Calculated properties

AsCu3S4 (P-43m, #215), neutral interstitial zinc, relative to the pure elements, supercell of 32 atoms
functional: DFT (LDA)
remark: doubtful: it includes the strain energy of another functional's geometry
formation energy: 0.1 eV

SrMg6In6 (C2/m), neutral Mg vacancy (site 3 of 3), 26-atom cell, from the pure elements
functional: DFT (r2SCAN)
remark: doubtful
formation energy: 0.7 eV

ScRuRh2B (P4/mmm), neutral H interstitial, 30-atom cell, from the pure elements
functional: PET-OMat-S (machine-learned potential)
formation energy: -0.4 eV

Ag2In (P-6m2), neutral In vacancy (site 3 of 3), 48-atom cell, Ag-rich
functional: hybrid DFT (HSE06)
remark: doubtful: it includes the strain energy of another functional's geometry
formation energy: 0.4 eV

CuSnZr (P31m, #157), neutral tin antisite on the zirconium site, relative to the pure elements, supercell of 27 atoms
functional: hybrid DFT (HSE06)
remark: doubtful: it includes the strain energy of another functional's geometry
formation energy: 2.0 eV

AsS (C2/m), neutral S vacancy, 36-atom cell, As-rich
functional: DFT (LDA)
remark: doubtful: it includes the strain energy of another functional's geometry
formation energy: 1.6 eV

CdO6Sb2 (P-31m, #162), neutral interstitial hydrogen, relative to the pure elements, supercell of 27 atoms
functional: BLYP
remark: doubtful: it includes the strain energy of another functional's geometry
formation energy: 0.5 eV

ordered W0.875Mo0.125 (R-3m, #166), neutral tungsten vacancy (site 2 of 3), Mo-rich case, periodic cell with 32 atoms
functional: hybrid DFT (HSE06)
remark: doubtful: it includes the strain energy of another functional's geometry
formation energy: 4.1 eV

CoNb (P6_3/mmc, #194), neutral niobium vacancy (6-fold site), Nb-rich case, periodic cell with 36 atoms
functional: rev-vdW-DF2
remark: doubtful: it includes the strain energy of another functional's geometry
formation energy: 2.3 eV

MoRh2 (Cmcm, #63), neutral rhodium antisite on the molybdenum site, Rh-rich case, periodic cell with 36 atoms
functional: hybrid DFT (HSE06)
remark: doubtful: it includes the strain energy of another functional's geometry
formation energy: -0.5 eV

Ag3Au2 (C2/m, #12), neutral gold vacancy, Ag-rich case, periodic cell with 30 atoms
functional: PET-OMat-S (machine-learned potential)
formation energy: 0.7 eV

Ca2MgP3Pt7 (I-4m2, #119), neutral calcium vacancy, relative to the pure elements, supercell of 26 atoms
functional: r2SCAN+rVV10
formation energy: 4.2 eV

Hf2S4Se2Zr (P3m1, #156), neutral hafnium self-interstitial, relative to the pure elements, supercell of 36 atoms
functional: HSE06+D3(BJ)
remark: doubtful: it includes the strain energy of another functional's geometry
formation energy: -1.6 eV

Zn6SeTe5 (Pm), neutral Zn vacancy (site 2 of 6), 24-atom cell, from the pure elements
functional: optPBE-vdW
remark: doubtful: it includes the strain energy of another functional's geometry
formation energy: 2.1 eV

Al2LaSc (Fm-3m, #225), neutral scandium antisite on the lanthanum site, relative to the pure elements, supercell of 64 atoms
functional: PET-MAD-S 1.6 (machine-learned potential)
formation energy: -0.1 eV

Au5In8Sb2 (Cm, #8), neutral indium vacancy (site 4 of 8), relative to the pure elements, supercell of 45 atoms
functional: rev-vdW-DF2
remark: doubtful: it includes the strain energy of another functional's geometry
formation energy: 0.1 eV